Computed values

alpha-quartz GeO2, nitrogen–nitrogen defect pair (N_O–N_O), charge +1, spin 1/2, about C1 symmetry, nucleus: Ge with 3 O at 1.72 to 1.75 Å and 1 N at 1.96 Å, 3.04 Å from the atom with the most spin / PBEsol on HSE06 geometries / quadrupole coupling eQVzz/h of ⁷³Ge -29.5 MHz / net spin on the atom (in its Voronoi cell) 0.013 electrons
CH3(ads) → CH2(ads) + H(ads) on Ir(211) (CH3 precoverage 8.2 nm⁻²), 1.09 nm² cell / harmonic transition-state theory on optB88-vdW//rev-vdW-DF2 (remark: the same calculation in rev-vdW-DF2 missed its lab check on clean surfaces' barriers; the barrier may be too high, as the path starts above the reactants' lowest state) / log10 of the forward rate constant in s⁻¹ (200 °C) 7.2 / log10 of the forward rate constant in s⁻¹ (300 °C) 8.2 / log10 of the forward rate constant in s⁻¹ (400 °C) 8.9
non-crystalline In-Ga oxide of metal composition In:Ga = 1:1, In atom (bonded to 5 O; 3.27 Å from the defect) at an O vacancy holding one H (charge -1; as H on metal; the missing O was bonded to 3 In and 1 Ga; nearest metals Ga at 1.7 Å, In at 2.0 Å, In at 2.4 Å, In at 2.7 Å and In at 2.9 Å) / HSE06 on r2SCAN geometries (remark: such values missed their lab check, which had only other elements; a learned potential made the glass; the structure isn't a minimum in HSE06; it may ionize in a larger cell; metals trap two of the electrons, and in HSE06 such forms are almost never as stable as charge +1; the sign means little, as η is near 1) / quadrupole coupling C_Q of ¹¹⁵In 203 MHz
m-ZrO2, substitutional nitrogen on the oxygen site (N_O), charge +2, at a 3-fold site of O, C1 symmetry, local vibrational mode: the only one, mainly a stretch of O-N / RPBE at r2SCAN's lattice (remark: its lab check passed, but had no case like this) / harmonic wavenumber 980 cm-1
Ta diffusion in bulk Rh / DFT (PBEsol) (remark: the same calculation in r2SCAN missed its lab check) / energy of the substitutional Ta above the most stable state of Ta there 0.00 eV / energy of the pair of substitutional Ta and a vacancy on Rh sites above the most stable state of Ta there 1.94 eV
gas-phase dissociation Te(NH2)(NEt2) → Te(NH2) + NEt2 / CCSD(T)//ωB97X-D3(BJ) (remark: not checked against measurements) / bond dissociation energy at 0 K 1.90 eV
hydroxylated hexagonal La2O3(0001), with 10.0 OH per nm², reaction O-H* + SiH3(NiPr2) → O-SiH3* + HNiPr2 (first ligand exchange), 1.20 nm² cell / rev-vdW-DF2//r2SCAN+rVV10 (remark: r2SCAN+rVV10 missed its lab check on barriers; a higher saddle may lie on the way) / activation barrier (from the adsorbed state) 0.23 eV / transition-state energy (relative to the separated reactants) -0.45 eV / reverse barrier (from the adsorbed products) 0.88 eV / overall barrier (largest rise from any state to a later one, desorption included) 0.32 eV
single Al adatom on clean InAs(110) / DFT (PBEsol) (remark: the same calculation in r2SCAN+rVV10 missed its lab check on barriers; the adatom is metastable, as it's lower once it enters or rearranges the surface) / hopping diffusion barrier in the easiest direction 0.534 eV / hopping diffusion barrier in the second easiest direction 0.886 eV
amorphous HfSiO4, reaction Si-O + CH3OH → Si-OCH3 + H-O of one molecule with one Si-O bond, at one 1.63 Å bond picked as typical, with the attacked Si bonded to 4 O, and the leaving O to 1 Si and 1 Hf at an angle of 137° to the bond / transition-state theory on r2SCAN+rVV10 (remark: not checked against measurements; a learned potential made the glass; other bonds change too; the highest of 2 saddles; includes the molecule's move from another atom, where it may react more easily; the attacked bond doesn't fully break; a higher saddle may lie on the way; no tunnelling or back reaction) / log10 of the prefactor in s⁻¹ (including the zero-point term, 25 °C) 12.2 / log10 of the prefactor in s⁻¹ (including the zero-point term, 400 °C) 12.4 / log10 of the prefactor in s⁻¹ (including the zero-point term, 900 °C) 12.5
Si(111), with one Br on each top Si atom, etch step (*Si)3SiBr + HF(g) → (*Si)2SiBrF + *SiH (HF breaking the Si-Si back bond), 1.15 nm² cell / r2SCAN+rVV10 (remark: other bonds change too; the product probably lies well above its usual form) / length of the new Si-F bond in the product 1.62 Å / length of the new Si-H bond in the product 1.51 Å
the reaction SiF3N(CH3)2* → N(CH3)2* + SiF3* on Co/Si-terminated CoSi2(110) / harmonic transition-state theory on rev-vdW-DF2 (remark: this method missed its lab check on barriers; a lower path, on which other bonds change too, may exist) / log10 of the forward rate constant in s⁻¹ (200 °C) 5.2 / log10 of the forward rate constant in s⁻¹ (300 °C) 6.4 / log10 of the forward rate constant in s⁻¹ (400 °C) 7.2 / log10 of the backward rate constant in s⁻¹ (300 °C, per site at unit coverages) -1.1 / log10 of the reaction probability per collision from the gas (300 °C) -6.9
amorphous Si52N56H16 (a model of Si-rich SiN:H at 13 at.% H concentration), reaction Si-N + HCl → Si-Cl + H-N of one molecule with one Si-N bond, at one 1.76 Å bond picked for a low transition state, with the attacked Si bonded to 3 N and 1 Si, and the leaving N to 3 Si at angles of 106° and 117° to the bond / PBE0-D3(BJ) on r2SCAN+rVV10 geometries (remark: not checked against measurements; the glass is a bond-switching model) / energy of the molecule beside the bond before it reacts (relative to the free gas and the empty glass) -0.48 eV
elementary step Al(CH3CH(CH2)CH3)(C5H4Et)* -> Al(C5H4Et)* + CH3CH(CH2)CH3* over Al/Ir-terminated IrAl(110) / harmonic transition-state theory on optB88-vdW//rev-vdW-DF2 (remark: the same calculation in rev-vdW-DF2 missed its lab check on barriers; an adsorbate's ring lies on the surface, and has nearly left its metal; a much lower path may exist) / log10 of the forward rate constant in s⁻¹ (200 °C) -0.9 / log10 of the forward rate constant in s⁻¹ (300 °C) 1.8 / log10 of the forward rate constant in s⁻¹ (400 °C) 3.6
single Bi adatom at a close-packed step on vicinal Cu(100) / transition-state theory on r2SCAN+rVV10 (remark: this method missed its lab check on barriers) / rate per path of descending the step by a hop (25 °C) 1.3e-06 s⁻¹ / rate per path of descending the step by a hop (100 °C) 0.0058 s⁻¹ / rate per path of descending the step by a hop (250 °C) 82 s⁻¹ / rate per path of descending the step by a hop (400 °C) 16000 s⁻¹
homogeneous gas-phase protolytic reaction between MoCl5 and CH3CH2OH producing Mo(CH3CH2O)Cl4 and HCl / ωB97X-D3(BJ) / reaction entropy at 298 K and 1 bar -20.9 J/(mol K) / zero-point contribution to the reaction enthalpy -10.0 kJ/mol
RuAl in Pm-3m, No. 221, brittle cleavage along a (110) sheet of Si solutes occupying Ru lattice sites, 1.99 Si per nm² or 1 per 4 primitive cells of the plane, neutral cell, cut between atomic planes 2.11 Å apart, with Ru and Al outermost on both sides / DFT (r2SCAN) (remark: r2SCAN probably overstates the clean faces' magnetism) / traction (at a rigid opening of 2.2 Å) 5.28 GPa
decomposition of AlH(CH3)2* to Al(CH3)2* + H* over Al/Rh-terminated RhAl(110) in the presence of coadsorbed CH3 (7.9 nm⁻²), 1.01 nm² cell / rev-vdW-DF2 (remark: this method missed its lab check on clean surfaces' barriers; the surface itself rearranges; the layer rearranges into a higher form than its reference, and a lower one may exist) / activation barrier from the adsorbed reactant 0.29 eV / reverse activation barrier from the separately adsorbed products 0.61 eV
reaction Ni(CH2CHCH2)(Cp)* → Ni(cyclo[CCHCHCHCH])(CH2CHCH2)* + H* on Ni-terminated δ-Ni2Si(100) (axes b < a < c) / r2SCAN+rVV10//rev-vdW-DF2 (remark: the same calculation in rev-vdW-DF2 missed its lab check; an adsorbate's ring lies on the surface, and has nearly left its metal; close to its periodic image, so may depend on the cell's size; the barrier may be too low, as DFT didn't follow the whole path) / activation barrier from the adsorbed reactant 1.39 eV
monoclinic HfO2(001) between Ti3AlC(001) electrodes, Hf atom (bonded to 1 N at 2.06 Å and 5 O at 2.09 to 2.41 Å; bonded to the added N; 2.9 Å into the monoclinic HfO2(001) from the electrode's outer plane) at N on O's site (1.7 Å into the monoclinic HfO2(001) from the electrode's outer plane) in a stack / PBEsol ΔSCF on r2SCAN geometries (remark: atoms' shifts narrowly missed their lab check; one small model of the interface; atoms move off their sites; the stack's own moments are left out; a final state screened by an electron from the metal, up to 1 eV under the poorly screened one; the oxide's binding energies are probably too high) / difference of the Hf 4f binding energy from that of gaseous HfF4 (the solid's counted from the Fermi level, and the gas's from the vacuum level) -8.92 eV
reaction SiH4* → SiH3* + H* on Si-terminated IrSi(011) (axes b < a < c) precovered with 2.5 CH2CHCH2 per nm², 1.57 nm² cell / r2SCAN+rVV10//rev-vdW-DF2 (remark: the same calculation in rev-vdW-DF2 missed its lab check on clean surfaces' barriers; the top lies below the separated reactants or products) / activation barrier from the adsorbed reactant -0.01 eV / reverse activation barrier from the separately adsorbed products 2.35 eV
hexagonal GaN, beryllium–oxygen defect pair (Be_Ga–O_N), charge 0, atom: Be with 3 N at 1.73 Å, part of the defect / PBEsol ΔSCF on r2SCAN geometries (remark: such values missed their lab check, which had only other elements) / core-level Be 1s binding-energy shift (relative to Be on Ga's site at charge -1) 0.85 eV
As DB (AsGaIn back-bonded) near Al2O3/In0.5Ga0.5As(001) with As termination, 1.3 Å into the In0.5Ga0.5As from interface 1, the upper As-terminated (001) face of In0.5Ga0.5As against Al2O3, total charge 0, reaction: As-H + HCl → As-Cl + H2 / DFT (r2SCAN) (remark: one path at one site in one model; not checked against measurements) / reaction energy from separated reactants to separated products 0.01 eV
unpassivated Cu2O(111) surface, etch step *Cu + *OH + HBr(g) → *Cu-Br + H2O(g) (HBr turning OH into H2O; once the site has reacted with 1 HBr), 1.24 nm² cell / HSE06-D3(BJ)//r2SCAN+rVV10 (remark: not checked against measurements; a barrierless path may exist; a higher saddle may lie on the way; the saddle covers only a later part of the step; the saddle covers only part of the step; the surface is metastable, as it has a lower form) / reverse barrier (from the adsorbed products) 1.19 eV
surface reaction CH3I_ads → CH3_ads + I_ads on C54-type TiSi2(131) terminated by both Si and Ti atoms (axis convention a < b < c) / RPBE//rev-vdW-DF2 (remark: not checked against measurements) / reaction energy (each species adsorbed separately) -1.37 eV